We ran DFT-r2SCAN on a Ga atom (bonded to 4 O; 3.48 Å from the defect) at interstitial H (charge -1; as H on metal; nearest metals In at 1.9 Å, In at 2.2 Å, Ga at 2.6 Å, Ga at 2.6 Å and Zn at 2.8 Å) in amorphous InGaZnO4 (remark: not checked against measurements; a learned potential made the glass; usually not the lowest form at this charge; without the cell's charged background, about 0.2 eV higher per unit of positive charge; with the core hole its sign may differ) and found that its initial-state Ga 1s binding-energy shift (relative to its element's mean in the defect-free film) is 0.14 eV and its initial-state Ga 1s binding-energy shift (relative to the same atom without the defect) is 0.01 eV.